{"formula": "Ta in place of one Al atom in the top plane of the Al/Rh-terminated RhAl(110) surface", "xc": "BEEF-vdW on rescaled rev-vdW-DF2 geometries", "remark": "the same calculation in rev-vdW-DF2 missed its lab check on pure metals", "energy to replace one aluminum atom with tantalum using the elemental solids as reservoirs [eV]": 1.46, "seg. energy (ref. like site at depth 4.3 Å, negative favors this site) [eV]": -0.11}